Simulation summary

Crystal, Space group, Theory, Remark, Energy of formation [eV/atom]
ZnSbP, "P3m1, no. 156", r2SCAN, -, 0.12
nickel silver phosphide (Ni5AgP), "P4/mmm, no. 123", revTPSS, doubtful: it includes the strain energy of another functional's geometry, -0.09
LiAuH2, R-3m, RPA@r²SCAN, -, -0.21
K3Tl2Br5, I4/mmm, MS0, doubtful: it includes the strain energy of another functional's geometry, -1.54
cesium monoantimonide, "P21/c, no. 14", PBEsol, -, -0.47
Au6In, R-3, HSE06, -, -0.03
copper indium bismuth selenide (CuIn2BiSe2), "I-4m2, no. 119", r²SCAN+SOC, -, -0.32
MoGa6, Fm-3m, PET-OMat-S (machine-learned potential), -, 0.02